First-principles data

formula; case; method; remark; result
a-InGaZnO4; Zn atom (bonded to 4 O at 1.91 to 2.02 Å), defect-free, quenched sample 3; LAK on r²SCAN geometries; "such values missed their lab check; a learned potential made the glass"; ⁶⁷Zn C_Q 13.5 MHz
amorphous In-Ga-Zn-O (In:Ga:Zn = 1:1:2); "Zn atom (bonded to 5 O; 3.60 Å from the defect) at interstitial H (charge +1; as a hydroxyl; nearest metals Zn at 2.3 Å, Zn at 2.5 Å, Ga at 2.5 Å, In at 2.9 Å and Ga at 3.0 Å)"; LAK on r²SCAN geometries; "such values missed their lab check; a learned potential made the glass"; ⁶⁷Zn C_Q -24.6 MHz
amorphous In-Zn oxide (In:Zn = 1:5); "Zn atom (bonded to 3 O; to 4 O without the defect; 2.75 Å from the defect) at an O vacancy holding one H (charge -1; as H on metal; the missing O was bonded to 4 Zn; nearest metals Zn at 1.8 Å, Zn at 1.9 Å, Zn at 2.1 Å, Zn at 2.7 Å and Zn at 3.1 Å)"; r2SCAN; "such values missed their lab check; a learned potential made the glass; it may ionize in a larger cell; metals trap two of the electrons, and in HSE06 such forms are almost never as stable as charge +1"; "⁶⁷Zn C_Q 53.3 MHz; quadrupolar asymmetry parameter η_Q 0.28"
amorphous In-Ga-Zn-O (In:Ga:Zn = 1:3:2); "Zn atom (bonded to 3 O; to 4 O without the defect; 1.45 Å from the defect) at an O vacancy (charge 0; the missing O was bonded to 1 In, 1 Ga and 2 Zn; nearest metals Ga at 1.4 Å, Zn at 1.4 Å, In at 2.5 Å, Zn at 2.7 Å and Zn at 3.4 Å)"; HSE06 on r²SCAN geometries; "such values missed their lab check; a learned potential made the glass"; ⁶⁷Zn C_Q 12.7 MHz
amorphous indium zinc oxide with an atomic In:Zn ratio of 1:1; "Zn atom (bonded to 4 O; 3.19 Å from the defect) at interstitial H (charge +1; as a hydroxyl; nearest metals Zn at 2.3 Å, Zn at 2.5 Å, In at 2.6 Å, Zn at 2.9 Å and In at 2.9 Å)"; HSE06 on r²SCAN geometries; "such values missed their lab check; a learned potential made the glass"; ⁶⁷Zn C_Q 13.7 MHz
amorphous gallium zinc oxide with an atomic Ga:Zn ratio of 1:1; "Zn atom (bonded to 4 O; 2.80 Å from the defect) at interstitial H (charge +1; as a hydroxyl; nearest metals Zn at 2.3 Å, Zn at 2.4 Å, Zn at 2.5 Å, Zn at 2.8 Å and Zn at 3.2 Å)"; HSE06 on r²SCAN geometries; "such values missed their lab check; a learned potential made the glass"; ⁶⁷Zn C_Q -20.3 MHz
amorphous In-Ga-Zn-O (In:Ga:Zn = 2:2:1); "Zn atom (bonded to 4 O; 3.17 Å from the defect) at interstitial H (charge +1; as a hydroxyl; nearest metals Ga at 2.3 Å, Ga at 2.5 Å, Zn at 2.6 Å, In at 2.7 Å and Zn at 3.2 Å)"; r2SCAN; "such values missed their lab check; a learned potential made the glass"; "⁶⁷Zn C_Q 15.3 MHz; quadrupolar asymmetry parameter η_Q 0.17"
amorphous In-Zn oxide (In:Zn = 1:3); "Zn atom (bonded to 4 O; 3.64 Å from the defect) at an O vacancy holding one H (charge -1; as H on metal; the missing O was bonded to 4 Zn; nearest metals Zn at 1.3 Å, Zn at 1.7 Å, Zn at 1.7 Å, Zn at 2.8 Å and In at 3.3 Å)"; LAK on r²SCAN geometries; "such values missed their lab check; a learned potential made the glass; it may ionize in a larger cell; metals trap two of the electrons, and in HSE06 such forms are almost never as stable as charge +1; includes a lasting rearrangement of the glass"; ⁶⁷Zn C_Q 28.5 MHz
amorphous In-Ga-Zn oxide (In:Ga:Zn = 2:3:1); "Zn atom (bonded to 4 O; 3.92 Å from the defect) at an O vacancy holding one H (charge -1; as H on metal; the missing O was bonded to 1 In, 2 Ga and 1 Zn; nearest metals Zn at 1.5 Å, Ga at 1.8 Å, Ga at 2.1 Å, Zn at 2.6 Å and In at 3.6 Å)"; r2SCAN; "such values missed their lab check; a learned potential made the glass; metals trap two of the electrons, and in HSE06 such forms are almost never as stable as charge +1"; "⁶⁷Zn C_Q 17.8 MHz; quadrupolar asymmetry parameter η_Q 0.73"
amorphous In-Ga-Zn oxide (In:Ga:Zn = 10:1:1); "Zn atom (bonded to 4 O; 3.38 Å from the defect) at interstitial H (charge -1; as H on metal; nearest metals In at 1.7 Å, In at 2.2 Å, Zn at 2.3 Å, Zn at 3.4 Å and In at 3.5 Å)"; LAK on r²SCAN geometries; "such values missed their lab check; a learned potential made the glass; usually not the lowest form at this charge; includes a lasting rearrangement of the glass; the sign means little, as η is near 1"; ⁶⁷Zn C_Q 21.2 MHz
amorphous In-Zn oxide (In:Zn = 5:1); "Zn atom (bonded to 5 O; 3.11 Å from the defect) at interstitial H (charge -1; as a hydroxyl; nearest metals In at 2.6 Å, In at 2.7 Å, In at 2.8 Å, In at 2.9 Å and In at 2.9 Å)"; r2SCAN; "such values missed their lab check; a learned potential made the glass; it may ionize in a larger cell; metals trap two of the electrons, and in HSE06 such forms are almost never as stable as charge +1; includes a lasting rearrangement of the glass"; "⁶⁷Zn C_Q 29.3 MHz; quadrupolar asymmetry parameter η_Q 0.43"
amorphous In-Ga-Zn-O (In:Ga:Zn = 3:1:2); "Zn atom (bonded to 4 O; 3.92 Å from the defect) at interstitial H (charge -1; as a hydroxyl; nearest metals In at 2.3 Å, In at 2.4 Å, In at 2.4 Å, In at 2.8 Å and In at 2.9 Å)"; r2SCAN; "such values missed their lab check; a learned potential made the glass; it may ionize in a larger cell; metals trap two of the electrons, and in HSE06 such forms are almost never as stable as charge +1"; "⁶⁷Zn C_Q -20.1 MHz; quadrupolar asymmetry parameter η_Q 0.79"
amorphous indium zinc oxide with an atomic In:Zn ratio of 1:2; Zn atom (bonded to 5 O at 2.02 to 2.18 Å), defect-free, quenched sample 1; LAK on r²SCAN geometries; "such values missed their lab check; a learned potential made the glass"; ⁶⁷Zn C_Q 16.0 MHz
amorphous In-Ga-Zn oxide (In:Ga:Zn = 2:1:1); "Zn atom (bonded to 4 O; 3.66 Å from the defect) at an O vacancy holding two H (charge +2; as one H on metal and a hydroxyl; the missing O was bonded to 2 Ga and 1 Zn; nearest metals Ga at 1.8 Å, Ga at 1.9 Å, Zn at 2.1 Å, Ga at 2.5 Å and Ga at 3.7 Å)"; r2SCAN; "such values missed their lab check; a learned potential made the glass"; "⁶⁷Zn C_Q 29.7 MHz; quadrupolar asymmetry parameter η_Q 0.16"
amorphous In-Ga-Zn oxide (In:Ga:Zn = 1:1:4); "Zn atom (bonded to 4 O; 2.47 Å from the defect) at interstitial H (charge +1; as a hydroxyl; nearest metals Ga at 2.5 Å, Zn at 2.5 Å, Zn at 2.5 Å, Zn at 2.6 Å and Zn at 2.9 Å)"; HSE06 on r²SCAN geometries; "such values missed their lab check; a learned potential made the glass"; ⁶⁷Zn C_Q -21.3 MHz
amorphous In-Ga-Zn-O (In:Ga:Zn = 4:2:3); "Zn atom (bonded to 4 O; 3.59 Å from the defect) at interstitial H (charge -1; as a hydroxyl; nearest metals In at 2.3 Å, Zn at 2.5 Å, In at 2.6 Å, Zn at 2.8 Å and In at 2.9 Å)"; LAK on r²SCAN geometries; "such values missed their lab check; a learned potential made the glass; metals trap two of the electrons, and in HSE06 such forms are almost never as stable as charge +1; includes a lasting rearrangement of the glass"; ⁶⁷Zn C_Q 17.8 MHz
amorphous In-Ga-Zn oxide (In:Ga:Zn = 5:1:3); "Zn atom (bonded to 4 O; to 5 O without the defect; 3.11 Å from the defect) at interstitial H (charge -1; as H on metal; nearest metals Zn at 1.7 Å, In at 1.8 Å, Zn at 2.6 Å, Zn at 3.1 Å and Ga at 3.2 Å)"; LAK on r²SCAN geometries; "such values missed their lab check; a learned potential made the glass; usually not the lowest form at this charge"; ⁶⁷Zn C_Q -18.5 MHz
amorphous In-Ga-Zn-O (In:Ga:Zn = 1:3:6); "Zn atom (bonded to 5 O; 3.78 Å from the defect) at an O vacancy (charge 0; the missing O was bonded to 1 In, 1 Ga and 2 Zn; nearest metals Ga at 1.7 Å, Zn at 1.7 Å, Zn at 1.9 Å, In at 2.8 Å and Ga at 3.5 Å)"; HSE06 on r²SCAN geometries; "such values missed their lab check; a learned potential made the glass"; ⁶⁷Zn C_Q 14.2 MHz
amorphous In-Ga-Zn-O (In:Ga:Zn = 3:1:1); "Zn atom (bonded to 4 O; 3.76 Å from the defect) at an O vacancy (charge +2; the missing O was bonded to 2 In and 1 Zn; nearest metals In at 2.6 Å, In at 2.6 Å, Zn at 2.9 Å, Ga at 3.1 Å and In at 3.5 Å)"; HSE06 on r²SCAN geometries; "such values missed their lab check; a learned potential made the glass; includes a lasting rearrangement of the glass; the sign means little, as η is near 1"; ⁶⁷Zn C_Q -21.5 MHz
amorphous In-Ga-Zn-O (In:Ga:Zn = 5:1:6); "Zn atom (bonded to 4 O; to 5 O without the defect; 2.31 Å from the defect) at interstitial H (charge -1; as a hydroxyl; nearest metals Zn at 2.3 Å, Zn at 2.4 Å, In at 2.7 Å, In at 2.7 Å and In at 3.1 Å)"; HSE06 on r²SCAN geometries; "such values missed their lab check; a learned potential made the glass; metals trap two of the electrons, and in HSE06 such forms are almost never as stable as charge +1; includes a lasting rearrangement of the glass"; ⁶⁷Zn C_Q 24.1 MHz
amorphous In-Ga-Zn-O (In:Ga:Zn = 2:1:3); "Zn atom (bonded to 4 O; 3.37 Å from the defect) at an O vacancy (charge 0; the missing O was bonded to 2 In, 1 Ga and 1 Zn; nearest metals In at 1.9 Å, In at 2.2 Å, Ga at 2.4 Å, Zn at 3.0 Å and Zn at 3.4 Å)"; HSE06 on r²SCAN geometries; "such values missed their lab check; a learned potential made the glass; includes a lasting rearrangement of the glass"; ⁶⁷Zn C_Q 21.4 MHz
amorphous Ga-Zn oxide (Ga:Zn = 1:2); "Zn atom (bonded to 4 O; 3.16 Å from the defect) at interstitial H (charge -1; as a hydroxyl; nearest metals Ga at 2.3 Å, Ga at 2.5 Å, Ga at 2.6 Å, Zn at 3.1 Å and Zn at 3.1 Å)"; HSE06 on r²SCAN geometries; "such values missed their lab check; a learned potential made the glass; metals trap two of the electrons, and in HSE06 such forms are almost never as stable as charge +1"; ⁶⁷Zn C_Q 19.8 MHz
amorphous In-Ga-Zn-O (In:Ga:Zn = 1:2:1); Zn atom (bonded to 4 O at 1.91 to 2.14 Å), defect-free, quenched sample 4; LAK on r²SCAN geometries; "such values missed their lab check; a learned potential made the glass; the sign means little, as η is near 1"; ⁶⁷Zn C_Q -23.3 MHz